{"compound": "Cd6S2SeTe3", "space_group": "Cm", "method": "HSE06", "ΔEf [eV atom⁻¹]": -0.64}
{"compound": "SrRuSi2", "space_group": "P2_1/m", "system": "(100) facet, 9.0 Å film", "method": "HSE12s", "vacuum work function [eV]": 2.40}
{"compound": "vanadium(II) sulfide", "space_group": "P-6m2", "system": "In(V), 1 in 18", "method": "MACE-MPA-0 (machine-learned potential)", "substitutional energy [eV]": 2.92}
{"compound": "ZrV2Ge2", "space_group": "P4/mbm", "method": "PET-OMat-S (machine-learned potential)", "mean atomic volume [Å3/atom]": 16.0}
{"compound": "AuAg4", "space_group": "I4/mmm", "system": "(110) surface, 8.1 Å film", "method": "r²SCAN", "surface formation energy [J/m2]": 1.04}
{"compound": "AlInGa4SeS5", "space_group": "Cm", "method": "LDA", "remark": "doubtful: it includes the strain energy of another functional's geometry", "enthalpy of mixing ΔH_mix from the Cm end members In2Ga4SeS5 and Al2Ga4SeS5 [meV atom⁻¹]": -0.365}
{"compound": "Ta2NbSi2", "space_group": "P4/mbm", "system": "(100) facet, 10.0 Å film", "method": "MS-B86bl", "remark": "doubtful: it includes the strain energy of another functional's geometry", "surface formation energy [J/m2]": 2.52}
{"compound": "GdNi3PdIn", "space_group": "R3m", "method": "SevenNet-0 (machine-learned potential)", "incompressibility [GPa]": 119}
{"compound": "WMoIrAg", "space_group": "Pmma", "method": "LDA", "electronic density of states near the Fermi level (within about 0.2 eV) [states/eV per atom]": 0.594}
{"compound": "BeZn2S3", "space_group": "Imm2", "system": "(010) surface, 5.5 Å film", "method": "PBEsol", "electron affinity [eV]": 3.52}
{"compound": "Ba2Pd4AuSn3", "space_group": "P-4m2", "system": "neutral V(Sn) (4-fold site), 40-atom cell, from the pure elements", "method": "LDA", "remark": "doubtful: it includes the strain energy of another functional's geometry", "energy of formation [eV]": 2.04}
{"compound": "Sn2Si5Ge7", "space_group": "I-4m2", "system": "As(Ge) (site 1 of 4), 1 in 14", "method": "LDA", "substitutional energy [eV]": 0.52}